Relaxed structures from a DFT study of interstitial Al in BiSbTe3 (P2/m)

They can include metastable forms and reference structures, such as a clean host or a free molecule. Learned potentials proposed many of the starting structures, and made any amorphous part.

A periodic cell (AlBi10Sb10Te30, charge +3), relaxed in r2SCAN+rVV10:
51
Lattice="-7.5259 8.6777 0.0044 5.0161 4.3389 10.3884 2.5098 8.6777 -10.3928" pbc="T T T"
Te 2.484 8.713 -10.369
Sb 1.2 10.859 -8.34
Bi -2.505 13.087 -8.305
Te 0.045 8.664 -6.678
Te 0.106 13.029 -6.681
Te 3.674 10.854 -6.604
Te -3.82 15.22 -6.605
Te -1.164 6.502 -3.793
Te -1.198 10.814 -3.792
Te -1.241 15.158 -3.806
Te 2.462 8.685 -3.718
Te -5.124 13.001 -3.72
Te 2.403 13.03 -3.699
Sb 1.309 6.487 -2.059
Bi -2.51 12.947 -2.094
Bi -2.401 8.625 -2.038
Sb -6.395 10.848 -2.033
Sb 1.283 10.821 -2.037
Bi 4.961 13.085 -1.983
Sb 1.127 15.11 -2.024
Bi -2.497 17.277 -1.996
Te 0.015 13.053 -0.064
Te 0 4.336 0.003
Te -3.75 6.532 0.032
Te 0.026 8.641 -0.035
Te -3.779 10.824 -0.037
Te 3.761 10.846 -0.007
Te -3.741 15.171 0.001
Te 3.738 15.196 -0.009
Te -0.015 17.317 0.053
Sb -1.247 10.809 1.676
Bi 2.471 4.258 2.016
Sb -1.128 6.483 2.005
Bi 2.561 8.605 1.973
Bi -5.127 8.733 2.036
Sb 6.24 10.87 2.026
Bi 2.496 13.091 1.988
Sb -1.125 15.26 2.009
Te -2.406 8.764 3.614
Te -2.382 12.89 3.64
Te 1.246 6.476 3.745
Te 5.122 8.66 3.687
Te 1.134 10.837 3.685
Te 1.24 15.212 3.793
Al -1.266 10.834 5.178
Te 3.764 6.536 6.631
Te -0.126 8.803 6.745
Te -3.646 10.855 6.704
Te -0.104 12.925 6.763
Bi 2.551 8.757 8.371
Sb -1.262 10.88 8.7

A periodic cell (AlBi10Sb10Te30, charge +3), relaxed in r2SCAN+rVV10 with forces of up to 0.21 eV/Å left:
51
Lattice="-7.5259 8.6777 0.0044 5.0161 4.3389 10.3884 2.5098 8.6777 -10.3928" pbc="T T T"
Sb 1.366 10.936 -8.423
Bi -2.488 12.961 -8.437
Te 0.138 8.519 -6.775
Te 0.085 12.999 -6.74
Te -3.91 15.159 -6.736
Te 3.736 10.873 -6.639
Al 1.091 6.288 -5.274
Te -1.26 10.863 -3.801
Te 2.405 12.991 -3.776
Te -1.182 15.168 -3.82
Te -1.178 6.493 -3.735
Te 2.419 8.559 -3.697
Te -5.128 13.118 -3.687
Sb 1.178 10.776 -2.164
Sb -6.41 10.786 -2.097
Bi 5.001 12.956 -2.124
Sb 1.301 15.158 -2.102
Bi -2.42 17.31 -2.07
Bi -2.594 8.774 -1.99
Bi -2.409 13.088 -2.007
Sb 1.241 6.537 -1.755
Te 3.734 10.823 -0.087
Te 0.022 17.304 -0.09
Te -0.03 4.294 0.019
Te -3.779 6.502 -0.042
Te 3.755 6.516 -0.023
Te -0.041 8.69 -0.04
Te -3.811 10.847 -0.041
Te 0.019 12.967 -0.018
Te 3.76 15.154 -0.039
Sb 6.289 10.814 1.617
Sb -1.092 15.076 1.871
Sb -1.305 6.524 1.971
Bi -5.038 8.744 1.972
Bi 2.376 8.74 1.985
Sb -1.318 10.839 2.009
Bi 2.523 12.934 2.017
Bi 2.494 4.42 2.062
Te 5.098 8.703 3.516
Te 1.177 6.543 3.742
Te -2.477 8.642 3.677
Te -2.403 13.01 3.651
Te 1.227 15.136 3.694
Te 1.152 10.843 3.754
Te 3.756 6.478 6.53
Te -0.073 8.675 6.642
Te -3.731 10.814 6.566
Te -0.118 13.032 6.644
Sb -1.249 10.825 8.308
Bi 2.501 8.587 8.36
Te -2.508 13.041 10.297

A periodic cell (AlBi10Sb10Te30, charge +3), relaxed in HSE06:
51
Lattice="-7.5259 8.6777 0.0044 5.0161 4.3389 10.3884 2.5098 8.6777 -10.3928" pbc="T T T"
Sb 0.986 10.769 -8.569
Bi -2.552 13.129 -8.233
Te 0.102 12.955 -6.756
Te 0.002 8.693 -6.727
Te 3.776 10.849 -6.658
Te -3.869 15.262 -6.618
Te -1.197 6.513 -3.778
Te -1.212 10.843 -3.752
Te -1.279 15.183 -3.757
Te 2.38 8.679 -3.67
Te -5.128 13.001 -3.717
Te 2.37 13.059 -3.658
Te -1.202 19.518 -3.317
Sb 1.23 6.468 -2.084
Sb -6.273 10.75 -2.102
Sb 1.104 15.158 -2.102
Bi -2.396 8.686 -2.008
Sb 1.217 10.841 -1.974
Bi -2.539 12.956 -2.044
Bi 4.881 13.142 -1.911
Bi -2.672 17.219 -1.921
Te -0.03 4.322 0.036
Te -3.729 6.493 0.016
Te 3.748 6.479 0.017
Te 0.01 8.663 -0.014
Te -3.782 10.823 -0.039
Te 3.729 10.859 -0.003
Te -0.025 13.042 -0.028
Te 7.505 13.027 -0.014
Te 3.709 15.253 0.04
Te -0.034 17.383 0.063
Sb -1.089 6.251 1.843
Sb -1.213 10.814 1.847
Bi -5.085 8.643 1.918
Sb -1.128 15.452 1.855
Bi 2.52 4.336 1.959
Sb 6.225 10.929 2.008
Bi 2.524 8.695 2.051
Bi 2.388 13.012 2.053
Te 1.219 6.457 3.685
Te 5.126 8.728 3.66
Te -2.463 8.754 3.662
Te 1.147 10.835 3.707
Te -2.456 12.916 3.658
Te 1.17 15.229 3.746
Al -3.754 10.829 4.518
Te 3.772 6.484 6.635
Te -0.08 8.724 6.701
Te -0.056 12.999 6.689
Bi 2.526 8.667 8.273
Sb -1.001 10.883 8.45

A periodic cell (AlBi10Sb10Te30, charge +2, net moment 1 μB), relaxed in HSE06:
51
Lattice="-7.5259 8.6777 0.0044 5.0161 4.3389 10.3884 2.5098 8.6777 -10.3928" pbc="T T T"
Sb 1.205 10.78 -8.47
Bi -2.451 13.035 -8.317
Te 0.065 8.666 -6.743
Te 3.736 10.714 -6.722
Te 0.129 12.947 -6.744
Te -3.817 15.262 -6.707
Al -2.519 17.337 -5.203
Te -1.176 6.483 -3.764
Te -1.212 10.864 -3.743
Te -5.141 12.985 -3.673
Te 2.364 13.054 -3.669
Te -1.245 15.287 -3.69
Te -1.216 19.414 -3.703
Te 2.548 8.685 -3.61
Bi -2.448 8.652 -2.07
Bi -2.563 13.002 -2.067
Bi 4.944 12.964 -2.098
Sb 1.231 6.428 -1.98
Sb -6.307 10.77 -2.03
Sb 1.187 10.885 -1.973
Sb 1.29 15.221 -1.943
Bi -2.504 17.364 -1.714
Te -3.732 6.449 -0.067
Te -3.755 10.858 -0.06
Te 7.451 12.991 -0.065
Te 0.013 4.352 -0.024
Te 3.738 6.464 0.039
Te -0.009 8.662 -0.011
Te 3.715 10.874 0.045
Te -0.03 12.97 0.003
Te 3.755 15.169 -0.013
Te 0.058 17.347 0.04
Bi -5.039 8.636 1.699
Bi 2.545 4.32 2.046
Sb -1.205 6.439 1.952
Bi 2.429 8.672 2.049
Sb -1.249 10.894 1.958
Sb 6.19 10.872 1.955
Sb -1.236 15.229 2.015
Bi 2.421 13.043 2.09
Te -2.565 8.637 3.59
Te 5.086 8.679 3.644
Te 1.195 6.459 3.723
Te 1.158 10.841 3.744
Te -2.403 13.015 3.658
Te 1.198 15.232 3.757
Te 3.8 6.429 6.611
Te -0.081 8.657 6.721
Te -0.088 12.981 6.724
Bi 2.579 8.618 8.278
Sb -1.192 10.788 8.413

A periodic cell (AlBi10Sb10Te30, charge +1), relaxed in HSE06:
51
Lattice="-7.5259 8.6777 0.0044 5.0161 4.3389 10.3884 2.5098 8.6777 -10.3928" pbc="T T T"
Sb 1.248 10.896 -8.261
Bi -2.516 13.037 -8.321
Te 0.079 8.68 -6.628
Te 3.717 10.867 -6.578
Te 0.068 13.022 -6.63
Te -3.782 15.258 -6.633
Te -1.244 10.851 -3.657
Te -4.872 13.579 -3.744
Te -1.231 19.526 -3.652
Te -1.15 6.499 -3.629
Te 2.366 13.005 -3.586
Te -1.136 15.221 -3.65
Te 2.382 8.777 -3.548
Bi -2.502 8.631 -1.996
Bi 4.944 12.987 -1.968
Bi -2.493 13.081 -1.985
Sb 1.295 6.609 -1.879
Sb 1.199 10.865 -1.893
Sb 1.225 15.178 -1.888
Bi -2.486 17.356 -1.944
Al -6.28 10.879 -1.008
Te 0.027 0.089 -0.006
Te 0.021 4.295 0.009
Te -3.824 10.884 -0.022
Te -3.812 6.509 0.064
Te 3.77 6.512 0.082
Te -0.056 8.722 0.114
Te 3.738 10.851 0.068
Te 3.78 15.199 0.093
Te -0.035 17.311 0.101
Te -0.037 13.04 0.157
Bi 2.484 8.679 2.017
Sb -1.212 15.208 2.048
Bi 2.51 4.383 2.132
Sb -1.297 6.609 2.138
Bi -5.039 8.725 2.081
Sb -1.159 10.907 2.149
Bi 2.513 13.06 2.054
Sb 6.247 10.852 2.174
Te 5.099 8.716 3.741
Te 1.139 6.527 3.766
Te -2.441 8.669 3.763
Te 1.251 10.826 3.757
Te -2.45 13.014 3.771
Te 1.203 15.194 3.795
Te 3.386 6.5 6.571
Te 0.024 12.582 6.624
Sb -1.245 15.237 6.706
Te -0.139 8.659 6.834
Bi 2.476 8.7 8.457
Sb -1.283 10.789 8.492

A periodic cell (AlBi10Sb10Te30, charge +3), relaxed in DD-RSH-CAM:
51
Lattice="-7.5259 8.6777 0.0044 5.0161 4.3389 10.3884 2.5098 8.6777 -10.3928" pbc="T T T"
Sb 0.998 10.774 -8.567
Bi -2.551 13.124 -8.22
Te 0.01 8.695 -6.706
Te 0.109 12.957 -6.733
Te 3.756 10.846 -6.642
Te -3.866 15.264 -6.591
Te -1.204 6.513 -3.806
Te -1.217 10.844 -3.781
Te -1.291 15.186 -3.789
Te 2.378 8.685 -3.69
Te -5.13 13.005 -3.74
Te 2.366 13.06 -3.681
Te -1.197 19.52 -3.311
Sb 1.224 6.47 -2.088
Sb -6.271 10.755 -2.109
Bi -2.539 12.959 -2.059
Sb 1.103 15.166 -2.108
Bi -2.405 8.686 -2.025
Sb 1.218 10.844 -1.984
Bi 4.876 13.151 -1.913
Bi -2.671 17.216 -1.929
Te -0.025 4.314 0.03
Te -3.717 6.487 0.024
Te 3.745 6.474 0.023
Te 0.014 8.659 -0.012
Te -3.784 10.823 -0.039
Te 3.729 10.858 -0.001
Te -0.025 13.043 -0.027
Te 7.504 13.025 -0.014
Te 3.688 15.263 0.035
Te -0.028 17.391 0.059
Sb -1.092 6.265 1.85
Sb -1.209 10.815 1.848
Bi -5.079 8.64 1.929
Sb -1.131 15.437 1.857
Bi 2.515 4.336 1.968
Sb 6.227 10.922 2.013
Bi 2.522 8.696 2.065
Bi 2.398 13.015 2.063
Te 1.224 6.46 3.715
Te -2.451 8.737 3.679
Te 5.129 8.716 3.682
Te 1.149 10.836 3.733
Te -2.442 12.926 3.673
Te 1.171 15.222 3.774
Al -3.754 10.827 4.512
Te 3.767 6.478 6.606
Te -0.086 8.724 6.678
Te -0.051 13.001 6.665
Bi 2.524 8.663 8.262
Sb -1.002 10.885 8.452

A periodic cell (AlBi10Sb10Te30, charge +2, net moment 1 μB), relaxed in DD-RSH-CAM:
51
Lattice="-7.5259 8.6777 0.0044 5.0161 4.3389 10.3884 2.5098 8.6777 -10.3928" pbc="T T T"
Sb 1.206 10.779 -8.47
Bi -2.448 13.032 -8.311
Te 0.069 8.662 -6.718
Te 3.734 10.721 -6.699
Te 0.132 12.945 -6.718
Te -3.823 15.256 -6.686
Al -2.519 17.336 -5.203
Te -1.18 6.485 -3.798
Te -1.218 10.865 -3.777
Te -5.143 12.988 -3.699
Te 2.36 13.057 -3.695
Te -1.242 15.279 -3.713
Te -1.209 19.419 -3.725
Te 2.538 8.687 -3.626
Bi -2.452 8.652 -2.08
Bi -2.564 13.001 -2.072
Bi 4.941 12.966 -2.104
Sb 1.229 6.431 -1.982
Sb -6.31 10.774 -2.033
Sb 1.185 10.889 -1.974
Sb 1.289 15.222 -1.942
Bi -2.507 17.365 -1.721
Te -3.726 6.447 -0.065
Te -3.755 10.858 -0.06
Te 7.449 12.991 -0.066
Te 0.011 4.345 -0.026
Te 3.738 6.465 0.039
Te -0.009 8.662 -0.011
Te 3.709 10.874 0.044
Te -0.029 12.977 0.005
Te 3.754 15.17 -0.013
Te 0.06 17.348 0.04
Bi -5.036 8.635 1.705
Sb -1.203 6.435 1.953
Sb -1.246 10.89 1.96
Sb 6.188 10.867 1.954
Sb -1.234 15.225 2.017
Bi 2.545 4.323 2.051
Bi 2.434 8.671 2.059
Bi 2.424 13.042 2.1
Te -2.555 8.634 3.605
Te 5.09 8.677 3.671
Te -2.4 13.011 3.683
Te 1.201 6.458 3.756
Te 1.162 10.838 3.779
Te 1.204 15.234 3.79
Te 3.794 6.428 6.579
Te -0.085 8.66 6.697
Te -0.092 12.984 6.698
Bi 2.575 8.619 8.268
Sb -1.19 10.793 8.415

A periodic cell (AlBi10Sb10Te30, charge +1), relaxed in DD-RSH-CAM:
51
Lattice="-7.5259 8.6777 0.0044 5.0161 4.3389 10.3884 2.5098 8.6777 -10.3928" pbc="T T T"
Sb 1.252 10.893 -8.256
Bi -2.524 13.036 -8.307
Te 0.077 8.677 -6.611
Te 0.057 13.02 -6.612
Te -3.768 15.258 -6.611
Te 3.726 10.864 -6.549
Te -4.869 13.593 -3.769
Te -1.153 6.499 -3.653
Te -1.25 10.851 -3.69
Te -1.143 15.221 -3.682
Te -1.238 19.524 -3.679
Te 2.384 8.775 -3.565
Te 2.368 13.012 -3.602
Bi -2.505 8.632 -2.005
Bi 4.943 12.983 -1.97
Bi -2.489 13.081 -1.992
Bi -2.49 17.352 -1.96
Sb 1.288 6.612 -1.874
Sb 1.198 10.867 -1.895
Sb 1.221 15.18 -1.895
Al -6.28 10.881 -1.013
Te 0.024 0.085 0.001
Te 0.015 4.306 0.009
Te -3.813 10.881 -0.017
Te -3.816 6.512 0.07
Te 3.774 6.514 0.078
Te -0.054 8.723 0.112
Te 3.737 10.842 0.075
Te 3.78 15.202 0.092
Te -0.035 17.312 0.099
Te -0.029 13.04 0.152
Bi 2.485 8.675 2.035
Bi 2.507 4.381 2.137
Sb -1.3 6.606 2.146
Bi -5.038 8.728 2.093
Bi 2.517 13.056 2.068
Sb -1.215 15.205 2.058
Sb 6.254 10.846 2.176
Sb -1.155 10.9 2.159
Te 1.149 6.527 3.779
Te -2.455 8.674 3.781
Te 5.095 8.703 3.763
Te 1.269 10.832 3.786
Te -2.446 13.016 3.793
Te 1.208 15.191 3.818
Te 3.374 6.501 6.541
Te 0.024 12.573 6.589
Sb -1.237 15.246 6.69
Te -0.132 8.67 6.82
Bi 2.472 8.705 8.447
Sb -1.293 10.79 8.493
